Computed values

When Co2PrGe2 (I4/mmm) is calculated with r2SCAN meta-GGA (remark: 4f moments left out), the largest atomic moment is 1.12 μB, the magnetisation is 0.00 T, the size of the spin polarisation at Fermi level is 0.0 % and the lead of parallel spins over the best other order is -30 meV per magnetic atom.

When RuFeTiSi (F-43m) is calculated with r2SCAN meta-GGA, the volume is 12.3 Å³ per atom.

When a crystal of ZnO with lithium doping of 10^15 per cm³, thermally annealed at 750 °C following 1000 °C growth at anion share 0.84 under hydrogen at 10^−1 bar is calculated with r2SCAN (remark: hydrogen from H2 or its compound with the anion, whichever gives it the lower chemical potential; an upper limit), the log10 of the compensating charge per cm³ is 12.

When CuBSeS (Pna2_1) is calculated with r2SCAN meta-GGA, the net magnetic moment is 0.00 μB per atom.

We ran a fit to the RPA's screening (on r2SCAN's bands) on AlKSe2 (I-42d) and found that its inverse range of the screening is 1.15 Å⁻¹.

When Bi2Pd3Cs (P-3m1) is calculated with a learned potential, harmonic, on a structure that the potential relaxed and DFT didn't, the lowest optical phonon at Γ (negative if imaginary) by a learned potential is 52 cm⁻¹, the highest phonon at Γ without the LO shift by a learned potential is 187 cm⁻¹, the lowest phonon among the waves that double the cell (negative if imaginary) by a learned potential is -6 cm⁻¹, the most imaginary phonon (negative, or 0 if there is none) by a learned potential is -6 cm⁻¹ and the top of the phonon spectrum by a learned potential is 187 cm⁻¹.

When the Rh3Ag-covered ruthenium (0001) slab strained by −1% is calculated with RPBE with the computational hydrogen electrode, the overpotential of oxygen reduction is 1.22 V.

When Be9Te6Se2Br2 (P-4m2) is calculated with G₀W₀@r2SCAN, the computed band gap by G0W0 is 3.31 eV.